A randomly mixed alloy of As2S1.5Se1.5 (P2_1/c) was studied in r²SCAN+rVV10, where its formation energy from the elements equals -0.2 eV/atom.